Simulation summary

We ran HSE06 hybrid DFT on the (10-10) surface of LaNiAl4Ge2 (R-3m) (4.7 Å film) (remark: doubtful: it includes the strain energy of another functional's geometry) and found that its E_surf is 1.31 J m-2.